DFT results

Compound & System & Functional & Remark & Energy change from the stoichiometric interface (relative to F2 at 0 K, uncorrected) [eV per F added] \\
\hline
a shorted capacitor of polar (Pca21) ZrO2 (001) between Ti-ended TiN(111) electrodes & 8 cation planes thick, rock-salt TiN strained to fit the film, abrupt single-domain model, polarization counted from cubic fluorite, with 1/2 F added for each outermost cation at its top interface, polarized toward the top interface & spin-polarized r²SCAN+rVV10 on geometries relaxed without spin & not checked against measurements; includes any change in the interface's reconstruction & -5.08 \\